{"compound": "HfV₄B₂", "space_group": "Cmmm", "method": "DFT (r2SCAN)", "electron occupation of the 5d subshell per hafnium atom": 3.0, "occupied Hf 5d band centre relative to E_F [eV]": -2.75, "electron occupation of the 3d subshell per vanadium atom": 4.0, "occupied V 3d band centre relative to E_F [eV]": -1.64, "electron occupation of the 2p subshell per boron atom": 2.7, "occupied B 2p band centre relative to E_F [eV]": -3.29}
{"compound": "NbPdB", "space_group": "Cmcm", "method": "DFT (r2SCAN)", "electron occupation of the 4d subshell per niobium atom": 4.0, "occupied Nb 4d band centre relative to E_F [eV]": -3.26, "electron occupation of the 4d subshell per palladium atom": 9.2, "occupied Pd 4d band centre relative to E_F [eV]": -3.40, "electron occupation of the 2p subshell per boron atom": 2.5, "occupied B 2p band centre relative to E_F [eV]": -4.75}
{"compound": "Zr₅InPb₃", "space_group": "P6₃/mcm", "method": "DFT (r2SCAN)", "electron occupation of the 6s subshell per lead atom": 1.4, "occupied Pb 6s band centre relative to E_F [eV]": -9.10, "electron occupation of the 6p subshell per lead atom": 2.9, "occupied Pb 6p band centre relative to E_F [eV]": -2.52}
{"compound": "C₆H₃ClN₂O₄", "space_group": "P2₁2₁2₁", "method": "r²SCAN+rVV10", "electron occupation of the 2p subshell per nitrogen atom": 1.9, "occupied N 2p band centre relative to the VBM [eV]": -7.72, "electron occupation of the 3p subshell per chlorine atom": 5.0, "occupied Cl 3p band centre relative to the VBM [eV]": -2.61}
{"compound": "Na₃BaSr₂As₂P", "space_group": "Amm2", "method": "r²SCAN+rVV10", "electron occupation of the 3p subshell per phosphorus atom": 4.8, "occupied P 3p band centre relative to the VBM [eV]": -1.20}
{"compound": "Y₃Pd₄Ge₆", "space_group": "P2₁/m", "method": "DFT (r2SCAN)", "electron occupation of the 4d subshell per yttrium atom": 2.0, "occupied Y 4d band centre relative to E_F [eV]": -2.67, "electron occupation of the 4d subshell per palladium atom": 9.2, "occupied Pd 4d band centre relative to E_F [eV]": -4.10, "electron occupation of the 4s subshell per germanium atom": 1.4, "occupied Ge 4s band centre relative to E_F [eV]": -8.97}
{"compound": "MgMnTeO₆", "space_group": "P3̄1c", "method": "r²SCAN+U", "electron occupation of the 2p subshell per oxygen atom": 5.0, "occupied O 2p band centre relative to the VBM [eV]": -2.63}
{"compound": "In4SnS8", "space_group": "R3m", "method": "DFT (r2SCAN)", "electron occupation of the 5s subshell per indium atom": 0.9, "occupied In 5s band centre relative to the VBM [eV]": -5.77, "electron occupation of the 5p subshell per indium atom": 1.5, "electron occupation of the 5s subshell per tin atom": 1.2, "occupied Sn 5s band centre relative to the VBM [eV]": -7.48, "electron occupation of the 5p subshell per tin atom": 1.9}
{"compound": "Sc₂Mg₃Cu₄", "space_group": "P3̄m1", "method": "DFT (r2SCAN)", "electron occupation of the 3d subshell per scandium atom": 2.1, "occupied Sc 3d band centre relative to E_F [eV]": -1.73, "electron occupation of the 3d subshell per copper atom": 9.8, "occupied Cu 3d band centre relative to E_F [eV]": -3.20}
{"compound": "Rb₃K₂InBr₆", "space_group": "C2/m", "method": "r²SCAN+rVV10", "electron occupation of the 4p subshell per rubidium atom": 6.0, "occupied Rb 4p band centre relative to the VBM [eV]": -10.08, "electron occupation of the 3p subshell per potassium atom": 6.0, "occupied K 3p band centre relative to the VBM [eV]": -12.76, "electron occupation of the 5s subshell per indium atom": 1.9, "occupied In 5s band centre relative to the VBM [eV]": -2.16}
{"compound": "LaFe₄Cm₃O₁₂", "space_group": "Pm", "method": "r²SCAN+U", "electron occupation of the 5d subshell per lanthanum atom": 1.2, "occupied La 5d band centre relative to the VBM [eV]": -3.12, "electron occupation of the 4f subshell per lanthanum atom": 0.2, "occupied La 4f band centre relative to the VBM [eV]": -2.13, "electron occupation of the 3d subshell per iron atom": 5.7, "occupied Fe 3d band centre relative to the VBM [eV]": -5.56}
{"compound": "K₂CdBrCl₃", "space_group": "Immm", "method": "r²SCAN+rVV10", "electron occupation of the 3p subshell per chlorine atom": 5.7, "occupied Cl 3p band centre relative to the VBM [eV]": -1.15}
{"compound": "LuAg₂ScO₄", "space_group": "P3̄m1", "method": "DFT (r2SCAN)", "electron occupation of the 4d subshell per silver atom": 9.7, "occupied Ag 4d band centre relative to the VBM [eV]": -2.72, "electron occupation of the 5d subshell per lutetium atom": 1.3, "occupied Lu 5d band centre relative to the VBM [eV]": -3.31, "electron occupation of the 4f subshell per lutetium atom": 14, "occupied Lu 4f band centre relative to the VBM [eV]": -2.02}
{"compound": "WRh₅", "space_group": "Cmmm", "method": "DFT (r2SCAN)", "electron occupation of the 5d subshell per tungsten atom": 4.7, "occupied W 5d band centre relative to E_F [eV]": -3.68, "electron occupation of the 4d subshell per rhodium atom": 8.2, "occupied Rh 4d band centre relative to E_F [eV]": -3.13}
{"compound": "BiTiNbO₆", "space_group": "P1", "method": "DFT (r2SCAN)", "electron occupation of the 6s subshell per bismuth atom": 1.8, "occupied Bi 6s band centre relative to the VBM [eV]": -7.82, "electron occupation of the 6p subshell per bismuth atom": 1.2, "occupied Bi 6p band centre relative to the VBM [eV]": -3.93, "electron occupation of the 3d subshell per titanium atom": 2.0, "occupied Ti 3d band centre relative to the VBM [eV]": -3.41}
{"compound": "Ca2Ir2GaGe3", "space_group": "Cm", "method": "DFT (r2SCAN)", "electron occupation of the 5d subshell per iridium atom": 8.2, "occupied Ir 5d band centre relative to E_F [eV]": -2.98, "electron occupation of the 4s subshell per gallium atom": 1.3, "occupied Ga 4s band centre relative to E_F [eV]": -6.53, "electron occupation of the 4p subshell per gallium atom": 2.4, "occupied Ga 4p band centre relative to E_F [eV]": -3.18}